First-principles data

Co$_{3}$NiS$_{4}$ (P$\bar{3}$m1, #164) / r2SCAN+rVV10 / calculated band gap 0.00 eV
AgLa$_{2}$Nb (P$\bar{1}$, #2) / r²SCAN (remark: the magnetic order is undecided) / net moment 0.28 μB/atom
Nb$_{5}$Se$_{4}$ (I4/m, #87) / r2SCAN+rVV10 / density 7.69 g/cm³ / cohesive energy 5.78 eV/atom / states at Fermi level 0.526 per eV per atom
Ag$_{3}$Ge$_{3}$P$_{6}$Sn$_{2}$ (I$\bar{4}$3m, #217) / r²SCAN / energy of formation -0.07 eV/atom
Mo$_{2}$NaO$_{15}$P$_{3}$RhTl (P2$_{1}$/m, #11) / r2SCANh / calculated least direct gap 0.95 eV / density 4.74 g/cm³ / energy above competing phases 47 meV/atom
FeSi$_{2}$(011) slab (Pnma, #62), no spin / r²SCAN / surface energy 1.60 J/m2
OS$_{3}$V$_{2}$ (P2$_{1}$/m, #11) / r2SCAN+rVV10 / volume 16.8 Å³/atom
LuCu7O12 (Im-3) / r²SCAN / energy of formation -1.01 eV/atom
FeNTi$_{3}$ (Pm$\bar{3}$m, #221) / PBEsol / density 5.43 g/cm³ / energy above competing phases 245 meV/atom / states at Fermi level 0.58 per eV per atom
Be$_{2}$Co$_{2}$Sm (I4/mmm, #139) / r²SCAN (remark: 4f levels left out) / calculated band gap 0.00 eV
MnFeAl (P4/mmm), (001) surface / r²SCAN / surface energy 1.69 J/m2
FeLiO$_{7}$P$_{2}$ (P1, #1) / r2SCAN+U / density 3.11 g/cm³ / energy above competing phases 185 meV/atom